Sr<sub>3</sub>Al<sub>2</sub>MoO<sub>9</sub> in P-3m1, no. 164, at 600 K; r2SCAN meta-GGA; phonon frequency below which 50% of the heat is carried: 101 1/cm; phonon frequency below which 90% of the heat is carried: 375 1/cm
Cs2Li2TiO4 in P-1; r2SCAN meta-GGA; NN Ti–O separation: 1.79 angstrom; NN Li–O separation: 1.88 angstrom; NN Cs–O separation: 2.93 angstrom
Ca<sub>3</sub>Si<sub>9</sub>B<sub>36</sub>C in R3m, no. 160, at 600 K; r2SCAN meta-GGA; median mean free path Λ of thermal energy carriers: 150 nm; v<sub>median</sub> of heat-carrying phonons: 6.9 km/s; κ-weighted median phonon relaxation time: 20 ps
Mn<sub>2</sub>ZrSnO<sub>6</sub> in R3, no. 146; r2SCAN+U; average on-site force constant of Mn: 136 N/m; average on-site force constant of Zr: 334 N/m; average on-site force constant of Sn: 407 N/m; average on-site force constant of O: 186 N/m
beta-copper tetraborate; r2SCAN and HSE06; static relative permittivity: 7.2
InMoO<sub>4</sub> in Cmmm, no. 65, at 600 K; r2SCAN+U; cubic-to-harmonic force ratio in percent at classical thermal displacements: 20; Γ<sub>4ph</sub> as a percentage of Γ<sub>total</sub> for heat-carrying phonons: 16; 100 × κ<sub>C</sub>/(κ<sub>P</sub> + κ<sub>C</sub>): 9
Ba<sub>3</sub>SrY<sub>2</sub>Sb<sub>2</sub>O<sub>12</sub> in R3, no. 146; r2SCAN meta-GGA; static relative permittivity: 22.6
Sr<sub>3</sub>AlO<sub>4</sub>F in I4/mcm, no. 140, hole transport; HSE06 with spin–orbit coupling; thermopower S with 1e+18 carriers/cm³ at 600 K: 760 uV/K; thermopower S with 1e+19 carriers/cm³ at 600 K: 562 uV/K; thermopower S with 1e+20 carriers/cm³ at 600 K: 364 uV/K; thermopower S with 1e+21 carriers/cm³ at 600 K: 171 uV/K
Ca<sub>11</sub>Fe<sub>2</sub>N<sub>10</sub> in Cm, no. 8; r2SCAN meta-GGA; average frequency weighted by the Ca partial VDOS: 212 1/cm; average frequency weighted by the Fe partial VDOS: 312 1/cm; average frequency weighted by the N partial VDOS: 415 1/cm
MoSi2-type OsAl<sub>2</sub>, at 300 K; r2SCAN meta-GGA; phonon frequency at 50% of cumulative κ<sub>lat</sub> (grain size 100 nm): 125 1/cm; phonon frequency at 90% of cumulative κ<sub>lat</sub> (grain size 100 nm): 332 1/cm
Zn<sub>4</sub>InGaO<sub>7</sub> in P6<sub>3</sub>/mmc, no. 194; r2SCAN meta-GGA; frequency-pressure slope of the highest phonon mode: 5.7 cm-1/GPa; mode Grüneisen parameter γ(ω<sub>max</sub>): 1.46; minimum Grüneisen coefficient of vibrational modes with wavenumbers of at least 50 cm-1: -1.8; K: 164 GPa
CaIr<sub>2</sub>P<sub>2</sub> in P3<sub>2</sub>21, no. 154, at 300 K; r2SCAN meta-GGA; cubic-to-harmonic force ratio in percent at classical thermal displacements: 16; Γ<sub>4ph</sub> as a percentage of Γ<sub>total</sub> for heat-carrying phonons: 3; 100 × κ<sub>C</sub>/(κ<sub>P</sub> + κ<sub>C</sub>): 3
K<sub>4</sub>Be<sub>3</sub>O<sub>5</sub> in C2/c, no. 15, at 300 K; r2SCAN meta-GGA; median mean free path Λ of thermal energy carriers: 3.1 nm; v<sub>median</sub> of heat-carrying phonons: 4.4 km/s; κ-weighted median phonon relaxation time: 0.51 ps
Ca2TiMoO6 in P-1; r2SCAN+U and HSE06; strongest infrared line wavenumber: 82 1/cm; highest infrared intensity among the vibrational modes: 1642 km/mol; infrared intensity sum: 16348 km/mol; highest LO frequency of the IR-active modes: 744 1/cm
BaPbF<sub>6</sub> in R-3m, no. 166; r2SCAN meta-GGA (remark: has imaginary modes); largest imaginary phonon frequency: -63 1/cm; upper limit of the phonon spectrum: 538 1/cm
Cu<sub>3</sub>PSe<sub>2</sub>S<sub>2</sub> in Pmn2<sub>1</sub>, no. 31, hole transport; r2SCAN with spin–orbit coupling (remark: The undoped crystal's own electrons and holes change the coefficient by 10 μV/K or more up to 10¹⁹ per cm³ at 900 K, and the second set's often at heavier doping and lower temperature too. Those values hang on the gap, and on giving electrons and holes the same relaxation time. r2SCAN usually makes a gap too narrow. HSE06 gives these bands a gap of 1.56 eV); thermopower S with 1e+18 carriers/cm³ at 600 K: 654 uV/K; thermopower S with 1e+19 carriers/cm³ at 600 K: 461 uV/K; thermopower S with 1e+20 carriers/cm³ at 600 K: 270 uV/K; thermopower S with 1e+21 carriers/cm³ at 600 K: 119 uV/K
CdZn<sub>7</sub>Se<sub>8</sub> in F-43m, no. 216; r2SCAN meta-GGA; average linear thermal expansivity at T = 300 K: 7.8 ppm/°C; average linear CTE (300–1000 K): 8.3 ppm/°C; α<sub>L</sub> (full QHA, 300 K): 8.1 ppm/°C; mode-averaged Grüneisen parameter ⟨γ⟩ at T = 300 K: 0.87; rate of pressure rise with temperature at constant volume at 300 K: 1.5 MPa/K; zero-point volume expansion: 0.39 % of volume
monoclinic Cu<sub>2</sub>SiS<sub>3</sub>; r2SCAN meta-GGA; average volume per atom: 17.4 Å3/atom
KPt<sub>2</sub>Se<sub>3</sub> in R-3m, no. 166; r2SCAN+rVV10; F<sub>vib</sub>(50 K): 26 meV/atom; F<sub>vib</sub>(100 K): 21 meV/atom; F<sub>vib</sub>(200 K): -1 meV/atom; F<sub>vib</sub>(298 K): -35 meV/atom; F<sub>vib</sub>(600 K): -182 meV/atom; F<sub>vib</sub>(1000 K): -437 meV/atom
antiperovskite Mn3RhN in Pm-3m; DFT (PBEsol); ħω_p for each spin channel: 2.2 eV; DOS at E<sub>F</sub> per spin channel: 0.29 per eV per atom; λ<sub>ep</sub> in each spin channel: 0.36; transport EPC parameter in each spin channel: 0.39
GaAl<sub>3</sub>O<sub>6</sub> in P-1, no. 2; r2SCAN meta-GGA; specific heat capacity at 300 K: 0.673 kJ/(kg K)
FeInTeO<sub>6</sub> in P4<sub>2</sub>nm, no. 102; r2SCAN+U and HSE06; static relative permittivity: 14.1
Mg<sub>3</sub>Ta<sub>2</sub>O<sub>8</sub> in C2/c, no. 15; r2SCAN meta-GGA; NN Ta–O separation: 1.89 angstrom; NN Mg–O separation: 1.95 angstrom
V3O5 in P2/c; r2SCAN+U; average frequency weighted by the V partial VDOS: 299 1/cm; average frequency weighted by the O partial VDOS: 445 1/cm